DFT results

We ran PBEsol+DMFT on TaTiCN(11-20) (R3m, no. 160) (4.6 Å film) and found that its maximum long-time d-shell magnetic moment in the paramagnetic phase is 0.144 Bohr magnetons, its maximum instantaneous local moment of a d shell is 1.530 Bohr magnetons and its quasiparticle mass renormalisation is 1.105.

We ran PBEsol+DMFT on Ga6Mn5(001) (Immm, no. 71) (11.8 Å film) and found that its maximum long-time d-shell magnetic moment in the paramagnetic phase is 3.552 Bohr magnetons and its maximum instantaneous local moment of a d shell is 3.683 Bohr magnetons.

When Al replacing Co (Al_Co) in CoRuMg2Sb2 (C2/c, no. 15) (1 in 4) is calculated with PBEsol+DMFT, the maximum long-time d-shell magnetic moment in the paramagnetic phase is 0.542 Bohr magnetons and the maximum instantaneous local moment of a d shell is 1.407 Bohr magnetons.

We ran PBEsol+DMFT on double perovskite CoPb2TeO6 (C2/m, no. 12) and found that its maximum long-time d-shell magnetic moment in the paramagnetic phase is 2.874 Bohr magnetons and its maximum instantaneous local moment of a d shell is 2.899 Bohr magnetons.

When the (110) surface of CrIr5 (P4/mmm) (3.8 Å film) is calculated with PBEsol+DMFT, the maximum long-time d-shell magnetic moment in the paramagnetic phase is 0.663 Bohr magnetons, the maximum instantaneous local moment of a d shell is 2.142 Bohr magnetons and the quasiparticle mass renormalisation is 1.110.

When FeCaO2 (P4/mmm, no. 123) is calculated with PBEsol+DMFT, the maximum long-time d-shell magnetic moment in the paramagnetic phase is 3.877 Bohr magnetons and the maximum instantaneous local moment of a d shell is 3.893 Bohr magnetons.

When Ni2NdSb2(100) (P4/nmm, no. 129) (4.4 Å film) is calculated with PBEsol+DMFT, the maximum long-time d-shell magnetic moment in the paramagnetic phase is 0.079 Bohr magnetons, the maximum instantaneous local moment of a d shell is 0.995 Bohr magnetons and the quasiparticle mass renormalisation is 1.257.

When V3S4 (C2/m, no. 12) is calculated with PBEsol+DMFT (remark: not the ground state), the maximum long-time d-shell magnetic moment in the paramagnetic phase is 1.908 Bohr magnetons and the maximum instantaneous local moment of a d shell is 2.402 Bohr magnetons.

We ran PBEsol+DMFT on Cd substituting for V in MgV2O4 (I41/amd) (1 in 8) and found that its maximum long-time d-shell magnetic moment in the paramagnetic phase is 1.842 Bohr magnetons and its maximum instantaneous local moment of a d shell is 2.103 Bohr magnetons.

When a neutral N-on-C antisite defect (N_C) in RuMn2C6N6 (P-31m, no. 162) (30-atom cell) is calculated with PBEsol+DMFT, the maximum long-time d-shell magnetic moment in the paramagnetic phase is 4.793 Bohr magnetons and the maximum instantaneous local moment of a d shell is 4.815 Bohr magnetons.

When Ge replacing Si (Ge_Si) in langasite Ba3Fe3Si2NbO14 (1 in 4) is calculated with PBEsol+DMFT (remark: not the ground state), the maximum long-time d-shell magnetic moment in the paramagnetic phase is 4.679 Bohr magnetons and the maximum instantaneous local moment of a d shell is 4.709 Bohr magnetons.

We ran PBEsol+DMFT on CoFeTi2Sb2(11-20) (R3m, no. 160) (4.1 Å film) and found that its maximum long-time d-shell magnetic moment in the paramagnetic phase is 0.748 Bohr magnetons, its maximum instantaneous local moment of a d shell is 1.790 Bohr magnetons and its quasiparticle mass renormalisation is 1.880.